compound & space group & system & functional & remark & substitution energy [eV] \\
\hline
thortveitite (Sc2Si2O7) & C2/m & Pb substituting for Si, 1 in 6 & PET-OMAD-S (machine-learned potential) & - & 7.41 \\
2H-barium nickel trioxide & P6$_3$/mmc & substitutional gold on the nickel site, 1 in 6 & r2SCAN & - & 4.30 \\
Ba$_{3}$CaFe$_{2}$O$_{9}$ & P$\bar{3}$m1, no. 164 & indium atom occupying an iron lattice site, site fraction 1/4 & PBEsol & - & 2.33 \\
CoNiCuSi & F$\bar{4}$3m, no. 216 & iridium atom occupying a cobalt lattice site, site fraction 1/8 & HSE06 & doubtful: it includes the strain energy of another functional's geometry & -0.60 \\
L12 Pt$_{3}$Sn & - & antimony atom occupying a tin lattice site, site fraction 1/8 & optB86b-vdW & doubtful: it includes the strain energy of another functional's geometry & 0.98 \\
Ba2AgZn4Ge3 & P-4m2 & In substituting for Ag, 1 in 4 & r2SCAN+SOC & doubtful: it includes the strain energy of another functional's geometry & -0.36 \\
Ge$_{11}$Si & C2, no. 5 & indium atom occupying a silicon lattice site, site fraction 1/4 & SevenNet-l3i5 (machine-learned potential) & - & 0.49 \\
CaLa$_{2}$Se$_{4}$ & P2/m, no. 10 & silver atom occupying a calcium lattice site, site fraction 1/4 & BLYP & doubtful: it includes the strain energy of another functional's geometry & 4.99 \\
In$_{6}$P$_{3}$AsSb$_{2}$ & Pm, no. 6 & silicon atom occupying a phosphorus lattice site (site 2 of 3), site fraction 1/6 & SOGGA & - & 1.14 \\
1T-VS$_{2}$ & - & tin atom occupying a vanadium lattice site, site fraction 1/9 & MACE-MPA-0 (machine-learned potential) & doubtful: it includes the strain energy of another functional's geometry & 2.29 \\
Bi-I & - & antimony on a lattice site, site fraction 1/32 & SevenNet-l3i5 (machine-learned potential) & - & -0.01 \\
InGa$_{4}$BAs$_{6}$ & P$\bar{4}$m2, no. 115 & lead atom occupying an indium lattice site, site fraction 1/4 & PBEsol & - & 1.29 \\
HfNb3C4 & Cmmm & Ta substituting for Nb (site 1 of 2), 1 in 12 & PBEsol & - & -0.17 \\
ScHfPt$_{4}$Al$_{2}$ & P$\bar{6}$m2, no. 187 & titanium atom occupying a hafnium lattice site, site fraction 1/4 & MACE-MPA-0 (machine-learned potential) & - & 0.54 \\
ZrTiZn$_{4}$ & F$\bar{4}$3m, no. 216 & nickel atom occupying a zinc lattice site, site fraction 1/16 & PET-OMat-S (machine-learned potential) & - & -0.08 \\
Sr$_{3}$SbBr$_{3}$ & Pm$\bar{3}$m, no. 221 & bismuth atom occupying an antimony lattice site, site fraction 1/4 & MACE-MPA-0 (machine-learned potential) & - & 0.46 \\
MgNi$_{2}$P$_{2}$ & I4/mmm, no. 139 & aluminum atom occupying a nickel lattice site, site fraction 1/10 & r2SCAN+rVV10 & - & 1.37 \\
Cd4Hg3SeTe6 & P1 & As substituting for Te (site 3 of 6), 1 in 12 & SevenNet-l3i5+D3(BJ) (machine-learned potential) & - & 0.77 \\
Pd$_{2}$Al & Pnma, no. 62 & antimony atom occupying a palladium lattice site (site 2 of 2), site fraction 1/16 & r2SCAN & - & 1.54 \\
ZrTi$_{2}$N$_{4}$ & Cmcm, no. 63 & gallium atom occupying a titanium lattice site, site fraction 1/12 & MACE-MPA-0 (machine-learned potential) & - & 4.24 \\
chalcopyrite-type CuPN$_{2}$ & - & platinum atom occupying a copper lattice site, site fraction 1/8 & N12 & doubtful: it includes the strain energy of another functional's geometry & 2.79 \\
Ag2 Al1 Te4 Zn1 & I-4 & substitutional indium on the aluminum site, 1 in 4 & MACE-MPA-0 (machine-learned potential) & - & 0.29 \\
Cd$_{3}$SeTe$_{2}$ & Cc, no. 9 & phosphorus atom occupying a selenium lattice site, site fraction 1/6 & PET-OMat-S (machine-learned potential) & - & 1.43 \\
Sr$_{8}$Sb$_{5}$Te & I$\bar{4}$, no. 82 & bismuth atom occupying an antimony lattice site (site 1 of 2), site fraction 1/10 & r2SCAN+SOC & doubtful: it includes the strain energy of another functional's geometry & 0.29 \\